{"formula": "FeCr₂O₇", "sg": "C2", "xc": "r2SCAN+U", "maximum local magnetic moment [μB]": 3.55, "saturation magnetization [T]": 0.00, "FM stabilisation energy against the most favourable competing order [meV per magnetic atom]": -10}